Task: estimate the RPBE result for platinum cluster (n = 6) on a bare TaC(100) substrate (unreacted with the surface) (remark: the same calculation in r2SCAN+rVV10 missed its lab check).
Answer: energy of the heaped or upright form less the flat-lying form -0.43 eV

Q: What does LAK give for a V_O defect in the TiN(001)–a-Ta2O5–TiN(001) sandwich (3.9 Å from the electrode's outer plane at interface 1, in the amorphous Ta2O5, at a site bonded to 2 Ta, 8.6×10¹³ per cm²) (remark: one site in one model; the oxide holds a little charge at the Fermi level; only its sign was checked against measurements)?
A: The shift of the electron barrier (positive if the effective work function rises) is 0.01 eV.

Q: What does HSE06 on r2SCAN+rVV10 geometries give for Gd-substituted wurtzite Ga0.75Sc0.25N (2.08% cation-site substitution) (stress-free, one quasi-random Ga35Sc12GdN48 cell, lowest unconstrained path found for polarization reversal in 48 formula units) (remark: not checked against measurements)?
A: The switching barrier is 86.7 meV per formula unit.

Q: What does harmonic transition-state theory on RPBE//rev-vdW-DF2 give for the reaction COH* → OH* + C* on Co/Si-terminated CoSi(100)?
A: The log10 of the forward rate constant in s⁻¹ (200 °C) is 0.0, the log10 of the forward rate constant in s⁻¹ (300 °C) is 2.2 and the log10 of the forward rate constant in s⁻¹ (400 °C) is 3.8.

Task: estimate the ωB97M(2)//PBE0-D3(BJ) result for the gas-phase reaction Ge(NHMe)4 → Ge(NHMe)3 + NHMe (remark: not checked against measurements).
Answer: bond dissociation enthalpy at 298 K 343.3 kJ/mol

Q: What does r2SCAN on r2SCAN+rVV10 geometries give for a C atom (bonded to 3 H and Hf, and to 3 Mo of the surface) of intact adsorbed HfCp2Me2 on bare Mo(110) (coverage 0.89 per nm²) (remark: partly dissociated, with a bond stretched by over 18%; at best metastable, as a reacted form is lower)?
A: The Bader charge of C (ground state) is -0.61 e, the Bader charge of C (with the core hole, counting its charge) is -1.25 e and the adsorbate's gain of Bader electrons with the core hole (which overstates the charge transfer) is 0.75.

Task: estimate the r2SCAN+rVV10 result for the reaction Ru(dmpd)2 → C14H21Ru* + H* (by C-H scission; Ru(dmpd)2 = bis(2,4-dimethylpentadienyl)ruthenium) at a full inhibitor layer of (dimethylamino)trimethylsilane (bound by SiMe3(NMe2) → SiC5H14N* + ½ H2; 1.9 per nm²) on bare Ru(0001) (1.57 nm² cell) (remark: not checked against measurements; the inhibitors move aside, over an unknown barrier).
Answer: reaction energy (from the separated reactants to the adsorbed products) -0.12 eV

Q: What does rev-vdW-DF2 give for the reaction Rh(acac)(cod)* → Rh(cod)* + acac* on Rh(111) precovered with 3.8 NH per nm² (1.57 nm² cell, acac: acetylacetonate, cod: 1,5-cyclooctadiene) (remark: this method missed its lab check on clean surfaces' barriers; DFT didn't follow the whole path; the clean surface's value is doubtful)?
A: The energy of the transition state less that on the clean surface, both relative to the gas is 0.76 eV.